We ran r2SCAN on an O atom (bonded to 1 In and 2 Ga; 3.73 Å from the defect) at an O vacancy (charge 0; the missing O was bonded to 1 In, 1 Ga and 2 Zn; nearest metals Ga at 1.5 Å, In at 1.9 Å, Zn at 2.4 Å, Zn at 2.5 Å and Zn at 3.6 Å) in a-InGaZnO₄ at a low density of 5.24 g/cm³ (remark: such values missed their lab check; a learned potential made the glass) and found that its ¹⁷O quadrupole coupling constant (C_Q) is 3.39 MHz and its electric field gradient asymmetry parameter is 0.50. When gaseous Zn(allyl)⁺ (singlet, cation of: (allyl)zinc) is calculated with ωB97X-D3(BJ), the Zn partial atomic charge (Hirshfeld) is 0.73 e and the Hirshfeld charge on the C3H5 (allyl) ligand is 0.27 e. When a defect pair of silicon-site phosphorus and an oxygen-site vacancy (PSi–VO) in alpha-quartz SiO₂ (most stable configuration of each charge state) is calculated with r2SCAN (remark: depends on the cell's size; not checked against measurements), the pressure derivative of the (0/-1) level position above the valence-band maximum is 40 meV/GPa and the pressure coefficient of the energy separation from the (0/-1) level up to the CBM is 53 meV/GPa. We ran PBE0-D3(BJ) on the gas-phase reaction SnEt4 + HF → SnEt3F + C2H6 (remark: not checked against measurements) and found that its ΔrH(298 K) is -98.7 kJ mol⁻¹ and its molar reaction entropy Δ_rS_m at 298 K and 1 bar is 18 J/(mol K). We ran r2SCAN+rVV10 on the reaction Si-Si + HF → Si-F + H-Si of one molecule with one Si-Si bond in amorphous SiOₓ with x = 1.75 (modelled as Si40O70) (at one 2.38 Å bond picked as typical, with the attacked Si bonded to 3 O and 1 Si, and the leaving Si to 3 O and 1 Si at angles of 109°, 110° and 117° to the bond) (remark: the glass is a bond-switching model) and found that its ΔZPE of the pre-reaction complex (vs. free molecule + bare glass) is 0.07 eV and its ΔZPE of reaction (vs. free molecule + bare glass) is 0.09 eV. We ran rev-vdW-DF2 on Ti(N(CH3)2)(NH3)Cp adsorbed on N/Ti-terminated TiN(100) and found that its longest C–C bond in the adsorbed species is 1.43 Å. When a freestanding HfO₂ membrane with (112) faces and 8 cation layers, derived from the tetragonal P42/nmc polymorph (surface cell repeated 2 by 1, nothing adsorbed, indexed using cell edges of 3.6, 3.6 and 5.2 Å) is calculated with PBEsol on r2SCAN+rVV10 geometries (remark: not checked against measurements), the total energy of the corresponding bulk phase relative to the bulk m-phase (P21/c) is 134.8 meV per cation. We ran optB88-vdW//rev-vdW-DF2 on c-[CCH(O)CH₂CH₂CCHCH₂CH₂]* + O* → c-[CCH(O)CH₂CH₂CCHCH₂CH]* + OH* on Ru(0001) (remark: the same calculation in rev-vdW-DF2 missed its lab check) and found that its ΔE‡ from the separately adsorbed reactants is 1.39 eV. We ran LDA on the polar Pca2₁ phase of HfO₂ with 12.5 cat.% La and compensating vacancies on 3.12% of O sites (at zero stress, single quasirandom Hf₂₈La₄O₆₂ supercell without domain walls, tensor axes: 1 long axis, 3 along P (P = 0 in fluorite)) (remark: not checked against measurements; the polar phase is strongly distorted) and found that its elastic constant C11 is 340 GPa, its elastic constant C22 is 373 GPa, its elastic constant C33 is 377 GPa, its elastic constant C23 is 145 GPa, its elastic constant C13 is 141 GPa and its elastic constant C12 is 137 GPa. We ran r2SCAN on an In atom (bonded to 6 O; 2.91 Å from the defect) at interstitial H (charge +1; as a hydroxyl; nearest metals Zn at 2.2 Å, In at 2.6 Å, In at 2.7 Å, In at 2.8 Å and In at 2.9 Å) in amorphous indium gallium zinc oxide with an atomic ratio of In:Ga:Zn = 10:1:1 (remark: such values missed their lab check, which had only other elements; a learned potential made the glass) and found that its ¹¹⁵In quadrupolar coupling constant C_Q is 189 MHz and its electric field gradient asymmetry parameter is 0.38. We ran one-shot HSE06 on r2SCAN+rVV10 orbitals and geometries on a free-standing (100) film of 6 cation layers cut from body-centred tetragonal (P42/mnm) ZnO (bare slab, Miller indices for a 5.5 × 5.5 × 3.3 Å cell) (remark: not checked against measurements; the k-mesh can miss a band edge) and found that its electron affinity E_vac − E_C (bulk E_C, avg. of both faces) is 4.57 eV. When the surface reaction MoO(OH)I₂_ads → MoOI₂_ads + OH_ads over Mo(110) is calculated with harmonic transition-state theory on optB88-vdW//rev-vdW-DF2 (remark: the same calculation in rev-vdW-DF2 missed its lab check on barriers; further bonds break past the saddle), the log10(k_1/s⁻¹), forward step, T = 200 °C is 7.8, the log10(k_1/s⁻¹), forward step, T = 300 °C is 8.7, the log10(k_1/s⁻¹), forward step, T = 400 °C is 9.3 and the log₁₀(k_−1/s⁻¹), reverse step, per site with θ = 1 for each reacting adsorbate, T = 300 °C is 6.6. When aluminum-site silicon (SiAl) in wurtzite AlN (charge 0, spin 1/2, about Cs symmetry, nucleus: Al with 4 N at 1.87 to 1.90 Å, 3.13 Å from the atom with the most spin, mean of 2 alike) is calculated with HSE06 (remark: this charge is never the stable one; the isotropic part lacks core polarization), the isotropic hyperfine parameter a for ²⁷Al is 26.2 MHz and the axial hyperfine coupling constant b of ²⁷Al with A∥ = a + 2b is 1.54 MHz. We ran PBEsol on rescaled r2SCAN geometries on a free-standing 0.21 nm thick (110) film of RhAl (Pm-3m) (1 atomic layer, 300 K, current along [1-10]) (remark: not checked against measurements) and found that its G_ball/W (ΔE_F = -0.2 eV) is 3.48 G₀/nm, its G_ball/W (ΔE_F = -0.1 eV) is 3.48 G₀/nm, its G_ball/W (ΔE_F = +0.1 eV) is 3.21 G₀/nm and its G_ball/W (ΔE_F = +0.2 eV) is 3.12 G₀/nm. We ran a mean-field microkinetic model on RPBE//rev-vdW-DF2 (worse than guessing on published processes) on the CpIr(CO)2/Si₂H₆ thermal ALD process for IrSi on Si-terminated IrSi(011) (b < a < c) (doses: 10 Pa for 2 s then 100 Pa for 10 s, with 5 s purges) (remark: this model missed its lab check; growth from the precursor alone may be false; the precursor already loosens a ligand as it lands; the model has no sink for the precursor's carbon, so any that stays limits growth; unlimited, CVD-like growth from an endless supply of gas, off the film's composition, with solid C favoured) and found that its net GPC (Ir, 400 °C) is 0.45 atoms/nm² and its net GPC (Si, 400 °C) is 0.75 atoms/nm². We ran r2SCAN+rVV10 on layered hexagonal Al₀.₆₇Sc₀.₃₃N doped with 8.33 cat% Y, held flat (σ = 0, single SQS configuration, Al₂₈Sc₁₆Y₄N₄₈) (remark: not checked against measurements) and found that its relative energy (wurtzite phase = 0) is 89.3 meV per formula unit.